Simulation summary

| compound | symmetry | case | functional | remark | result |
|---|---|---|---|---|---|
| *Al(CH3)F → *Al(CH3) + *F on RuAl(100) (Al-terminated) | - | - | optB88-vdW//rev-vdW-DF2 | the same calculation in rev-vdW-DF2 missed its lab check | intrinsic activation energy of the surface step, from the adsorbed reactant 0.84 eV |
| zinc-blende BP | F-43m, No. 216 | As substitutional on B, charge state +2, free-carrier scattering neglected, defect concentration 1 × 10²⁰ cm⁻³ | HSE06 (partly with r²SCAN force constants) + T-matrix and Boltzmann transport | the same calculation in r2SCAN missed its lab check on dopants that give free carriers; from a small supercell, whose images affect the defect strongly | lattice thermal conductivity κL at 200 K 287 W m⁻¹ K⁻¹; lattice thermal conductivity κL at 400 K 140 W m⁻¹ K⁻¹; lattice thermal conductivity κL at 600 K 99.0 W m⁻¹ K⁻¹ |
| the gas-phase reaction BMe(NH2)2 → B(NH2)2 + Me | - | - | ωB97M(2)//PBE0-D3(BJ) | not checked against measurements | bond-breaking enthalpy at 298 K 443.5 kJ mol⁻¹ |
| the gas-phase dissociative ionization e⁻ + HfCp2Me2 → HfCpMe2 + Cp⁺ + 2 e⁻ | - | - | B2GP-PLYP-D3(BJ)//ωB97X-D3(BJ) | not checked against measurements | 0 K thermochemical limit for the reaction 12.87 eV |
| gaseous InFBr | - | name: bromofluoroindium | ωB97M-V//ωB97X-D3(BJ) | - | In 5s character of the vertically ionized orbital 45 %; Br 4p character of the vertically ionized orbital 25 %; In 5p character of the vertically ionized orbital 14 %; F 2p character of the vertically ionized orbital 10 %; fraction of the vertically ionized orbital outside the occupied free-atom shells 6 %; root-mean-square (RMS) radius of the orbital from which the electron is removed in vertical ionization 2.0 angstrom |
| anatase cell of 16 TiO2 units with 1 of its titanium atoms replaced by tellurium | - | stress-free, space group C2, the ideal anatase cell's axes a ≤ b | r²SCAN+rVV10 | this method missed its lab check; functionals give different space groups; the gap is narrow, which makes responses unsure | fractional soft-mode contribution to ε_ion along a 0.17; soft-mode fraction of the ionic dielectric tensor component ε_ion,bb 0.17; soft-mode share of the c-axis lattice permittivity 0.11 |
| wurtzite AlN with 4.17% Yb on the cation sublattice | - | zero external stress, random alloy modelled by one Al46Yb2N48 SQS | r²SCAN | - | longitudinal acoustic velocity along c (open circuit) 10.23 km/s |
| Bi on B's site in free-standing monolayer h-BN | - | - | HSE06 | depends on the cell's size; a lower bound, as the guest's own compounds aren't counted; not checked against measurements | E_form (neutral, B-rich, solid Bi reservoir) 5.55 eV; E_form (neutral, N-rich, solid Bi reservoir) 2.88 eV |
| Al at the Σ3 (110) twist grain boundary in bcc Mo | - | one solute atom per 0.84 nm² | PBEsol | the same calculation in r2SCAN missed its lab check | lowest segregation energy, referenced to a substitutional site in bulk Mo (negative values favour segregation) 0.05 eV |
| amorphous In2O3 | - | O atom (bonded to 3 In; 3.75 Å from the defect) at an O vacancy (charge 0; the missing O was bonded to 4 In; nearest metals In at 1.8 Å, In at 2.2 Å, In at 2.9 Å, In at 3.0 Å and In at 3.1 Å) | LAK on r²SCAN geometries | such values missed their lab check; a learned potential made the glass; it may ionize in a larger cell; includes a lasting rearrangement of the glass | ¹⁷O NMR quadrupolar coupling parameter C_Q 4.55 MHz |
| H3PO4 in aqueous solution | - | singlet, protonated at phosphoryl O ×3; ligand, in any protonation state: phosphate | ωB97M-V/SMD//B3LYP-D4 with no outer waters | - | net atomic charge of the most negative donor atom from IAO population analysis -1.07 e; partial charge on the most positive H atom from intrinsic atomic orbital analysis 0.447 e |
| the reaction SiH2F* → SiH2* + F* on Ir(211) | - | - | rev-vdW-DF2 | not checked against measurements; a pose with a barely broken bond is lower | reaction energy with each species adsorbed separately 0.26 eV |